With LAK ΔSCF on r2SCAN geometries, we obtain for an In atom (with a share of the trapped electrons; neighbours O at 2.17, 2.18 and 2.19 Å; nearest metal Zn at 3.01 Å; 1.89 Å from the defect) at an O vacancy with one H 2.7 Å away (charge -1; as H on metal; the missing O was bonded to 4 In; the metals nearest to the vacant site are In at 1.9 Å, In at 2.3 Å, In at 2.6 Å, In at 2.7 Å and In at 2.8 Å) in amorphous In-Ga-Zn oxide (In:Ga:Zn = 3:1:1) (remark: not checked against measurements; a learned potential made the glass; it may ionize in a larger cell; metals trap two of the electrons, and in HSE06 such forms are almost never as stable as charge +1; without the cell's charged background, about 0.2 eV higher per unit of positive charge) an In 3d XPS binding energy shift vs. the mean over In atoms in the defect-free film of -0.61 eV. Calculations on Si substituting for Hf next to W substituting for Hf in baddeleyite-type HfO$_{2}$ (spin-polarized, total moment 1 μB at charge state +3 and 0 μB at charge state +2) with HSE06 (remark: the same atoms are lower as another defect; from an extrapolated curve; such barriers missed their lab check, and real ones can be far lower) yield a classical barrier for electron capture at charge state +3 (configuration-coordinate diagram) of 2.25 eV. With r2SCAN+rVV10, we obtain for the ligand transfer F* + B(CH3)3 → CH3* + BF(CH3)2, which hands CH3 to a top Si atom (originally bonded to 3 O and 1 F) on a-SiO$_{2}$ with 4.1 F/nm² (1.45 nm² supercell) (remark: this method missed its lab check on barriers; one patch of a glass that a learned potential made; the surface is metastable, as it has a lower form) an energy barrier from the adsorbed state of 1.99 eV, a transition state energy with respect to the separated reactants of 1.52 eV, a barrier for the reverse step, starting from the adsorbed products of 2.17 eV and an overall barrier including desorption (largest rise from any state to a later one) of 1.99 eV. Calculations on B substituting for Ge in quartz-type GeO$_{2}$ (defect charge -1, C2 point symmetry) with r2SCAN yield an average distance between the defect B atom and 4 neighboring O atoms of 1.483 Å and a total spin magnetic moment of 0 Bohr magnetons. With rev-vdW-DF2, we obtain for an ordered monolayer of the amine C18H39N (R-NH2 → RNH2*, R = octadecyl) on bare Ru(0001) (3.97 molecules per nm², 1 per cell) (remark: not checked against measurements) an energy change per molecule on reaction of the gas with the uncoated surface (negative if energy is released) of -2.60 eV, an area-normalized reaction energy with respect to the uncoated substrate and the vapor (negative values favorable) of -10.3 eV/nm² and a surface work function prior to functionalisation of 5.39 eV. Calculations on a Ga atom (in C2H6GaO; bonded to O and C, and to 2 O of the surface) of the adsorbed product of the step O-GaMe2* + N2O → O-GaMe(OMe)* + N2 (earlier: GaMe3 binds at O-H and loses Me as CH4) on (010) β-Ga$_{2}$O$_{3}$ hydroxylated to 5.8 bridging and 5.8 terminal OH/nm² (adsorption density 0.73 nm⁻²) with HSE06 ΔSCF on r2SCAN+rVV10 geometries (remark: its lab check passed, but had no case like this; the product may have lower forms) yield a Ga 2p3/2 chemical shift referenced to the substrate's own Ga 2p3/2 line of 0.50 eV. Calculations on the intermediate formed during Ge–Si scission of GeH$_{2}$(SiH$_{3}$)-SiH$_{3}$ (SiGe model cluster) by OH⁻ in water (6 further explicit waters, etchant at 1 mol/L, direct path with no adduct; at this point: with the bond broken and a new group on the center) with B3LYP-D4/C-PCM yield an interatomic distance r(Ge-Si) for the bond to the departing group of 4.178 Å, a Ge-O bond length (entering group) of 1.838 Å and an entering group–reaction centre–leaving group bond angle of 51 deg. With RPBE//rev-vdW-DF2, we obtain for CHNC(CH3)NC adsorbed on Al/Ru-terminated RuAl(110) (remark: the same calculation in rev-vdW-DF2 missed its lab check) a formation energy relative to CH$_{4}$(g), NH$_{3}$(g) and H$_{2}$(g) of 6.02 eV. With TASK, we obtain for oxygen vacancy near the a-Al$_{2}$O$_{3}$/a-SiO$_{2}$ interface (a-SiO$_{2}$ side, 4.7 Å from interface 1, site with 2 Si nearest neighbors) (remark: one site in one model; the carrier is trapped on other atoms nearby; its rebonding leaves an atom further out short of a bond; the same calculation in HSE06 missed its lab check) a defect effective U parameter centered on charge state +1 of -1.93 eV. Calculations on V_P at the In core of the 30° Shockley partial dislocation in InP (F-43m) (Burgers vector 1/6⟨112⟩, line along ⟨110⟩, glide plane (111), core structure: glide set, with its core atoms paired along the line, one defect per 16.7 Å of line) with HSE06 on r2SCAN geometries (remark: the same calculation in r2SCAN missed its lab check in Si; the core shifts or is rebuilt, so it depends on the defects' spacing; includes the potential of a charged line, which depends on the cell) yield a binding energy to the dislocation in charge state +1 (positive = attractive) of 1.03 eV and a binding energy to the dislocation in charge state -1 (positive = attractive) of 1.04 eV. Calculations on Nb on Si's site in 4H-SiC (P63mc) (4H polytype, quasi-cubic (k) Si site, charge -1, 2 unpaired electrons, no free-carrier scattering, averaged over directions) with HSE06 (partly with r2SCAN force constants) + T-matrix and Boltzmann transport (remark: the same calculation in r2SCAN missed its lab check on dopants that give free carriers; the defect's scattering is probably a little low; leaves out scattering by the defect's spin or reorientation; rough, as it's largely extrapolated to long waves; rough, as its electronic state depends on the k-points) yield a lattice part of the thermal conductivity at 300 K with 1 × 10²¹ defects per cm³ of 61.0 W/m-K. Calculations on an In atom (bonded to 5 O and 1 H; to 5 O without the defect; 2.32 Å from the defect) at an O vacancy holding one H (charge -1; as H on metal; the missing O was bonded to 4 In; nearest metals In at 1.7 Å, In at 2.3 Å, In at 2.4 Å, In at 2.7 Å and In at 3.2 Å) in amorphous In-Ga oxide (In:Ga = 3:1) with r2SCAN (remark: such values missed their lab check, which had only other elements; a learned potential made the glass; it may ionize in a larger cell; metals trap two of the electrons, and in HSE06 such forms are almost never as stable as charge +1; the sign means little, as η is near 1) yield a ¹¹⁵In C_Q of -164 MHz and a η$_{Q}$ of 0.99.